formula, system, method, remark, Bader charge of Ru (ground state) [e], "Bader charge of Ru (with the core hole, counting its charge) [e]"
uncovered (0001) face of ruthenium, "surface Ru atom (bonded to 9 Ru, and to O of the adsorbate; level with the adsorbate-free surface's top heavy atom; one of 2 alike) beside reacted Cr(CO)6 (split into C4CrO4 (on Ru) and 2 × CO (on Ru)), at a coverage of 0.99/nm²", r2SCAN on r2SCAN+rVV10 geometries, other products may be lower, 0.14, -0.15